According to ωB97M-V//ωB97X-D3(BJ), gaseous RuClBr3⁺ (cation of: tribromochlororuthenium) has a spin multiplicity of the ground state of 2. According to ωB97M-V//ωB97X-D3(BJ), the gas-phase ion-pair formation e⁻ + SiMe(OH)2 → SiMe(OH)⁺ + OH⁻ + e⁻ (remark: not checked against measurements) has a thermodynamic threshold (T = 0 K) of 10.23 eV. At the r2SCAN+rVV10 level, an interstitial Pd atom in 2H-WSe2 in No. 194 shows a net atomic charge of Pd from Bader analysis, defect charge state 0 of -0.02 e. According to rev-vdW-DF2//r2SCAN+rVV10, the reaction N-H* + Hf(NMe2)4 → N-Hf(NMe2)3* + HNMe2 (Hf(NMe2)4 = tetrakis(dimethylamido)hafnium) on a-Si3N4 surface at coverages of 4.3 nm⁻² for F and 4.3 nm⁻² for NH (in-plane cell area 1.16 nm²) (remark: not checked against measurements; its edge-sharing tetrahedra may be unusually reactive; one patch of a glass that a learned potential made; the slab has a lower form) has a reaction energy before product desorption, relative to the separated reactants of -1.60 eV, an energy of the separated products relative to the separated reactants of -0.78 eV and a by-product desorption energy of 0.82 eV. At the HSE06 ΔSCF on r2SCAN+rVV10 geometries level, a C atom (bonded to 2 H and 2 C; one of 2 alike) of gaseous bis(ethylcyclopentadienyl)magnesium (Mg(EtCp)2) (isolated molecule) (remark: its lab check passed, but lacked some of these elements) shows a C 1s CEBE (vs. vacuum, calibrated to one measured line) of 290.55 eV and a C 1s binding energy shift relative to C bonded to 4 H in gas-phase CH4 of -0.29 eV. At the r2SCAN+rVV10 level, GaN:Sc (33.3 cat%), layered hexagonal structure with the layers fixed flat (in-plane lattice fixed to that of wurtzite (0001) at +3% biaxial strain, one Ga32Sc16N48 special quasirandom structure) (remark: not checked against measurements) shows a unit-cell parameter a of 3.398 Å and a c-axis length of 4.629 Å. At the optB88-vdW//rev-vdW-DF2 level, the reaction TiCl* + H* → Ti* + HCl* on Si-terminated C54-TiSi2(111) (remark: this method puts whole depositions too far uphill) shows a reaction energy relative to isolated adsorbed species, without coadsorbate interactions of 2.22 eV. According to HSE06 on r2SCAN geometries, an O atom (neighbours Ga at 1.83 Å (which has 4 O), Zn at 1.96 Å (5 O), In at 2.07 Å (6 O); 2.33 Å from the defect) at an O vacancy (charge +1; the missing O was bonded to 2 Ga and 1 Zn; nearest metals Ga at 1.5 Å, Ga at 1.6 Å, Zn at 3.0 Å, Zn at 3.1 Å and Zn at 3.5 Å) in amorphous oxide with a metal composition of In:Ga:Zn = 1:3:6 (remark: not checked against measurements; a learned potential made the glass; this form is never the stable one in HSE06) has a ¹⁷O isotropic hyperfine coupling constant of -48.8 MHz, a ¹⁷O hyperfine coupling Axx (smallest-magnitude principal value) of -38.7 MHz, an intermediate-magnitude principal value of the ¹⁷O hyperfine tensor of -38.9 MHz and a principal value of A(¹⁷O) with the largest magnitude of -68.8 MHz. According to DD-r2SCAN, a complex of O substituting for C and a C-site vacancy in 4H-SiC in No. 186 (most favourable atomic arrangement for each defect charge) (remark: not checked against measurements) has a relaxation volume (charge state +2, electron reservoir at the VBM) of -1.7 Å³, a relaxation volume in charge state +2 with the Fermi level at the conduction band minimum of -0.7 Å³, a strain derivative of the defect formation energy, dE_f/dε, for biaxial tension in the (001) plane, q = +2, EF at the VBM of 247 meV/%, a dE_f/dε for uniaxial stress ∥ [100] (ε > 0 in tension, q = +2, EF = E_VBM, min. over orientations) of 51 meV/% and a formation energy change per unit tensile strain under [100] uniaxial stress, highest value over orientations, q = +2, EF at the valence band maximum of 122 meV/%. At the harmonic transition-state theory on r2SCAN+rVV10//rev-vdW-DF2 level, CH3NHCCH2* dissociation to CH2CNHCH2* + H* at the (111) surface of rhodium (remark: the same calculation in rev-vdW-DF2 missed its lab check on barriers; the slab's lower magnetic state isn't used) shows a log10 of the forward rate coefficient in s⁻¹ at 200 °C of 7.0, a log10 of the forward rate coefficient in s⁻¹ at 300 °C of 8.2, a log10 of the forward rate coefficient in s⁻¹ at 400 °C of 9.0 and a lg(k_rev/s⁻¹) at 300 °C, site-normalised, unit coverages of 5.6. At the r2SCAN+rVV10 level, the band of the antisymmetric Hf-O stretch of O bonded to three Hf (mixed with the antisymmetric Hf-O stretch of O bonded to two Hf; one mode per cell) at the reacting site after the step O-H* + O-HfCl3* → (O)2HfCl2* + HCl (earlier: HfCl4 binds at O-H and loses Cl as HCl) on hydroxylated monoclinic HfO2(-111) slab carrying 2.3 bridging and 2.3 terminal OH groups per square nanometer (1.3 nm² per periodic cell) (remark: such values missed their lab check in r2SCAN+rVV10; the product may have lower forms; less sure, as it couples to atoms that were held) shows a harmonic frequency of 718 cm-1 and a harmonic wavenumber after deuteration (H → D) of 718 cm-1. According to harmonic transition-state theory on rev-vdW-DF2, Sc(C5H5)2Cl* + AlI2* → Sc(C5H5)2* + AlClI2* on Al3Sc(111) (Al/Sc-terminated) (remark: this method missed its lab check on barriers) has a log10 of the forward rate constant in s⁻¹ at 200 °C, per site at unit coverages of 9.3, a log10 of the forward rate constant in s⁻¹ at 300 °C, per site at unit coverages of 9.9, a log10 of the forward rate constant in s⁻¹ at 400 °C, per site at unit coverages of 10.3 and a lg(k_rev/s⁻¹) at 300 °C, site-normalised, unit coverages of 9.8. At the r2SCAN level, a Zn atom (with a share of the trapped electrons; neighbours O at 1.94, 1.99 and 1.99 Å; nearest metal In at 2.53 Å; 4.38 Å from the defect) at interstitial H (charge -1; as a hydroxyl; nearest metals Zn at 2.6 Å, Zn at 2.6 Å, Ga at 2.6 Å, Ga at 2.6 Å and In at 2.9 Å) in amorphous oxide with a metal composition of In:Ga:Zn = 1:1:2 (remark: not checked against measurements; a learned potential made the glass; metals trap two of the electrons, and in HSE06 such forms are almost never as stable as charge +1; includes a lasting rearrangement of the glass; without the cell's charged background, about 0.2 eV higher per unit of positive charge; with the core hole its sign may differ) shows an initial-state ΔBE(Zn 1s) vs. the Zn mean in the defect-free film of 0.90 eV and an initial-state ΔBE(Zn 1s) vs. the same atom without the defect of 0.73 eV. According to r2SCAN+rVV10, the band of the in-plane vibration of H bonded to three Mo (mixed with the up-and-down vibration of H bonded to three Mo; the higher in wavenumber of 2 such; one mode per cell) at the reacting site before the step Br* + H* → HBr (earlier: HBr dissociates at a bond to H) on adsorbate-free Mo(110) (1.1 nm² per periodic cell) (remark: such values missed their lab check in r2SCAN+rVV10) has a harmonic frequency of 839 cm-1 and a harmonic wavenumber after deuteration (H → D) of 595 cm-1. At the r2SCAN level, one impact of a neutral 14 eV Ar atom on graphite(0001) (incident at 45° from the normal, on a line that passes 1.42 Å from C at the top and 0.43 Å from C at the top, slab at 0 K, at the moment of the greatest force on the projectile) (remark: not checked against measurements; one trajectory, not a mean) shows a potential energy with respect to the substrate at rest and the projectile at infinite separation of 4.31 eV. According to r2SCAN, a Zn atom (bonded to 4 O at 1.89 to 2.11 Å) (the 2nd highest in coupling of 3 such) in amorphous InGaZnO4 (cooled at 270 K/ps) (defect-free, quenched sample 8) (remark: such values missed their lab check; a learned potential made the glass) has a ⁶⁷Zn NQCC (C_Q) of 27.1 MHz and a η (EFG) of 0.53. According to LAK on r2SCAN geometries, a Ga atom (bonded to 4 O; to 5 O without the defect; 2.48 Å from the defect) at an O vacancy holding one H (charge +1; as H on metal; the missing O was bonded to 1 In and 3 Ga; nearest metals Ga at 1.8 Å, In at 2.0 Å, Ga at 2.5 Å, Ga at 2.7 Å and Ga at 3.0 Å) in amorphous In-Ga-O with In:Ga = 1:1 (remark: such values missed their lab check; a learned potential made the glass) has a NQCC C_Q for Ga-71 of -13.6 MHz. According to scalar-relativistic r2SCAN, an isolated pair of neutral Ar and Re atoms (lowest electronic state found, the interaction energy over the bare nuclei's repulsion) (remark: not checked against measurements) has a screening function at an interatomic distance of 0.7 Å of 0.0215, a screening function at an interatomic distance of 0.8 Å of 0.0149 and a screening function at an interatomic distance of 0.9 Å of 0.0104. According to harmonic transition-state theory on rev-vdW-DF2, scission of chemisorbed CHCHC into adsorbed CHC and adsorbed CH on CsCl-type RuSi(110) with Ru/Si termination (remark: this method missed its lab check on barriers) has a log10 of the forward rate coefficient in s⁻¹ at 200 °C of -1.6, a log10 of the forward rate coefficient in s⁻¹ at 300 °C of 1.1, a log10 of the forward rate coefficient in s⁻¹ at 400 °C of 2.9 and a lg(k_rev/s⁻¹) at 300 °C, site-normalised, unit coverages of 7.8. According to ωB97M-V//ωB97X-D3(BJ), gaseous SnCl4(OMe2) (name: tetrachloro(dimethyl ether)tin) has a ΔE for relaxation of the cation from the neutral geometry to a weakly bound fragment complex of -1.16 eV and an anion total energy change from the neutral's equilibrium geometry to its own (a weakly bound complex of fragments) of -1.22 eV. At the r2SCAN level, a Ga atom (bonded to 4 O; 3.98 Å from the defect) at interstitial H (charge -1; as H on metal; nearest metals Ga at 1.6 Å, Ga at 2.1 Å, Ga at 2.8 Å, Ga at 2.8 Å and Ga at 3.5 Å) in Ga2O3 in the amorphous phase (remark: such values missed their lab check; a learned potential made the glass; usually not the lowest form at this charge) shows a NQCC C_Q for Ga-71 of 11.4 MHz and a η (EFG) of 0.50. According to r2SCAN + spin-orbit coupling, Nb4NiSi in No. 124 (r2SCAN-relaxed structure) has a ρ₀λ product along a (constant mean free path approximation) of 23.1 ×10⁻¹⁶ Ω m², a ρ₀λ product along c (constant mean free path approximation) of 11.0 ×10⁻¹⁶ Ω m² and a product of bulk resistivity and electron mean free path ρ0λ (constant λ, conductivity averaged over directions) of 16.9 ×10⁻¹⁶ Ω m². According to r2SCAN on HSE06 geometries, Ag on Si's site in diamond cubic Si in Fd-3m (charge 0, spin 1/2, about Cs symmetry, nucleus: Si with 4 Si at 2.35 to 2.36 Å, 6.71 Å from the atom with the most spin, mean of 2 alike) (remark: not the lowest state that a search found; not HSE06's ground state; may be spin-contaminated; sensitive to the k-mesh; rough, as it's sensitive to the k-mesh; the isotropic part lacks core polarization) has an isotropic hyperfine constant a(²⁹Si) of -23.1 MHz and a silicon-29 dipolar hyperfine coupling constant (A∥ − A_iso)/2 of -4.00 MHz. At the ωB97M-V//PBE0-D3(BJ) level, the gas-phase reaction SnMe3(CF3) → SnMe2(CF3) + Me shows a bond dissociation enthalpy at 298 K of 295.9 kJ mol⁻¹, a ΔrG (298 K, 1 bar) of 247 kJ mol⁻¹, a ΔrG (500 K, 1 bar) of 212 kJ mol⁻¹ and a ΔrG (700 K, 1 bar) of 177 kJ mol⁻¹.